Ba1 La1 Nb1 O6 Zn1 (P1) was studied in HSE06, where its E_form equals -2.83 eV per atom.

Cd1 Mg2 O8 Sn2 Zn1 (Imm2) was studied in r2SCAN, where its E_form equals -2.07 eV per atom.

Cu2 Hg1 Te2 (Pmmn) was studied in AM05 (remark: doubtful: it includes the strain energy of another functional's geometry), where its E_form equals 0.06 eV per atom.

Cs2ScBiTe4 (P2/m) was studied in SCAN, where its E_form equals -1.03 eV per atom.

B1 N3 Ti4 (R-3m) was studied in vdW-DF3-opt2, where its E_form equals -1.61 eV per atom.

Ag1 Cu1 La2 (Amm2) was studied in LDA, where its E_form equals -0.14 eV per atom.

MgZr2Al (I4/mmm) was studied in optB88-vdW, where its E_form equals -0.20 eV per atom.

Within WC, tetragonal BiOBr (P4/nmm) (remark: doubtful: it includes the strain energy of another functional's geometry) is found to have an E_form of -1.24 eV per atom. In experiments on it, the formation enthalpy is -297 kJ/mol.

Within MACE-MPA-0+D3(BJ) (machine-learned potential), ordered ZnS0.8Te0.2 (R3m) is found to have an E_form of -0.73 eV per atom.

Within PBEsol, B2 TiIr is found to have an E_form of -0.75 eV per atom.

Within PET-MAD-S 1.6 (machine-learned potential), Sc2RhZn (P4/mmm) is found to have an E_form of -0.76 eV per atom.

Within AM05, SrAl2Se4 (Cccm) (remark: doubtful: it includes the strain energy of another functional's geometry) is found to have an E_form of -1.23 eV per atom.

Cd1 In2 O6 Pb1 (R3) was studied in r2SCAN, where its E_form equals -1.47 eV per atom.

TiGeO4 (Cmmm) was studied in r2SCAN, where its E_form equals -2.60 eV per atom.

Ca2 Hg1 N1 Sb1 (P4/mmm) was studied in PET-OMAD-S (machine-learned potential), where its E_form equals -0.68 eV per atom.

Within MS2, Cu1 Pt2 Y1 (P4/mmm) is found to have an E_form of -0.76 eV per atom.